{"formula": "β-silicon nitride", "sg": "P63/m, #176", "case": "Hf-Si pair (Hf_Si–Si_N), charge 0, spin 1/2, on the N site with 3 Si at a mean 1.74 Å, about C1 symmetry, nucleus: N with 3 Si at 1.71 to 1.72 Å, 3.87 Å from the atom with the most spin", "xc": "HSE06", "isotropic part of the nitrogen-14 hyperfine tensor [MHz]": 12.8, "dipolar hyperfine coupling T of ¹⁴N (A∥ = A_iso + 2T) [MHz]": 1.22, "¹⁴N nuclear quadrupole coupling constant [MHz]": -2.17, "η_Q": 0.14, "∫(ρ↑ − ρ↓) dV over the atom's Voronoi cell [electrons]": 0.025, "s-orbital spin population in the atom's PAW sphere [electrons]": 0.004}
{"formula": "hydroxylated monoclinic ZrO2(-111), with 4.5 bridging OH per nm²", "case": "Hf atom (bonded to 4 O, and to 2 O of the surface) of intact adsorbed Hf(OMe)4, coverage 0.75 per nm²", "xc": "PBEsol ΔSCF on r2SCAN+rVV10 geometries", "remark": "not checked against measurements; a bond of the surface opens; less sure for a transition metal in a compound", "core-level Hf 4f7/2 binding-energy shift relative to Hf bonded to 4 O in gaseous Hf(OMe)4 [eV]": -0.62}
{"formula": "GaAs (F-43m) with Hg on 6.25% of the Ga sites (1.4×10²¹ cm⁻³)", "case": "periodic array of neutral dopants, at the undoped r2SCAN lattice, no spin-orbit coupling", "xc": "LAK on r2SCAN geometries", "remark": "not checked against measurements", "rms hole–impurity matrix element times supercell volume at momentum transfer 0.78 Å⁻¹, 0.29 eV from the band edge [eV Å³]": 130}
{"formula": "a-InGaO (In:Ga = 1:5)", "case": "O atom (bonded to 3 Ga at 1.85 to 1.93 Å) (the higher in coupling of 2 such), defect-free, quenched sample 8", "xc": "HSE06 on r2SCAN geometries", "remark": "such values missed their lab check; a learned potential made the glass", "¹⁷O QCC (C_Q) [MHz]": 6.23}
{"formula": "clean GaSb(110) surface", "case": "reaction SbH3(g) → SbH2* + H* (dissociative adsorption; SbH2 goes to the Ga atom and H to the Sb atom) at two bonded surface atoms (bare Ga and bare Sb), 1.58 nm² cell", "xc": "transition-state theory on HSE06-D3(BJ)//r2SCAN+rVV10", "remark": "r2SCAN+rVV10 missed its lab check on barriers", "base-10 logarithm of the per-site rate (s⁻¹, per free site) of barrier crossing from the gas at 1 Torr and 400 °C": 2.1, "base-10 logarithm of the per-site rate (s⁻¹, per free site) of barrier crossing from the gas at 1 Torr and 550 °C": 2.2, "base-10 logarithm of the per-site rate (s⁻¹, per free site) of barrier crossing from the gas at 1 Torr and 700 °C": 2.3, "log10(k/s⁻¹) from the adsorbed state at 400 °C": 6.4, "log10(k/s⁻¹) from the adsorbed state at 550 °C": 7.6, "log10(k/s⁻¹) from the adsorbed state at 700 °C": 8.4}
{"formula": "Al on the W site at the (103)[010] symmetric tilt grain boundary in C11b WSi2", "case": "substituting for W on the boundary plane, one solute atom per 1.00 nm²", "xc": "r²SCAN", "remark": "not checked against measurements", "solute binding energy relative to a substitutional site in bulk WSi2, negative if bound [eV]": 0.36}
{"formula": "RuAl(110)/Pca2_1-Hf0.5Zr0.5O2(001)/RuAl(110) heterostructure under short-circuit boundary conditions", "case": "8 cation planes thick, ordered alloy, CsCl-type RuAl strained to fit the film, abrupt single-domain model, polarization counted from cubic fluorite, with 1 O added for each outermost cation at its top interface, polarized toward the top interface", "xc": "PBEsol on r2SCAN+rVV10 geometries", "remark": "the same calculation in HSE06 missed its lab check", "n-type Schottky barrier with polarisation pointing away from the interface [eV]": 1.38, "electron SBH at the interface on the head side of the polarization vector [eV]": 1.33, "hole barrier height for polarization directed away from the interface [eV]": 2.67, "φ_Bp at the interface where P points from the film into the electrode [eV]": 2.71}
{"formula": "Si(111) surface with each outermost Si atom capped by one Cl atom", "case": "surface Si atom (bonded to 3 Si, and to F of the adsorbate; 5.4 Å below the adsorbate-free surface's top heavy atom) beside reacted F2 (split into 2 × F (on Si)), coverage 0.87 per nm²", "xc": "HSE06 ΔSCF on r2SCAN+rVV10 geometries", "remark": "other products may be lower", "Si 2p3/2 BE (vs. E_vac of the adsorbate-free surface, one-point calibration to experiment) [eV]": 106.39, "E_B(Si 2p3/2) − E_B(substrate Si 2p3/2) [eV]": 1.16}